## Mg$_{8}$Ru$_{5}$Os$_{3}$B$_{32}$ in Pmm2, no. 25
r2SCAN+rVV10 results
average volume per atom: 9.4 Å³/atom

## Sc$_{2}$BSe in P6$_{3}$/mmc, no. 194
DFT (PBEsol) results
net spin moment: 0.00 Bohr magnetons per atom

## Ca$_{9}$In$_{3}$O$_{2}$ in P$\bar{3}$m1, no. 164, (20$\bar{2}$1) surface plane
DFT (r2SCAN) results
WF: 2.95 eV

## Y$_{3}$MgN in Pm$\bar{3}$m, no. 221
DFT (r2SCAN) results
B$_{0}$: 75 GPa

## Ti2TaO2N3 in Cmcm
DFT (r2SCAN) results
B$_{0}$: 218 GPa

## K$_{3}$Na$_{4}$Mn$_{12}$Ga$_{4}$As$_{12}$Te$_{4}$ in P$\bar{3}$m1, no. 164
DFT (r2SCAN) results
largest atomic magnetic moment: 4.04 μ_B
saturation magnetization: 0.00 T
modulus of the electron spin polarization P(E$_{F}$): 0.00 %
ferromagnetic stabilization energy relative to the lowest competing magnetic order: -248 meV per magnetic atom

## NaAlSi$_{7}$P$_{2}$ in R3m, no. 160
hybrid DFT (HSE06) results
volumetric mass density: 2.27 g/cm3
ΔE vs. competing phases: 76 meV per atom

## TiAl$_{7}$ in P4/nmm, no. 129, (113) surface plane
DFT (r2SCAN) results
surface energy: 1.22 J m⁻²

## CdAlGe$_{3}$Si$_{3}$AsS in R3m, no. 160
HSEsol results
net spin moment: 0.00 Bohr magnetons per atom

## CrTe in Fm-3m
DFT (r2SCAN) results
formation energy per atom: -0.36 eV/atom

## SbTe4 in P21/m
rev-vdW-DF2 results
average volume per atom: 32.4 Å³/atom

## AlSi$_{2}$P in R3m, no. 160
DD-r2SCANH results
calculated band gap E$_{g}$: 1.51 eV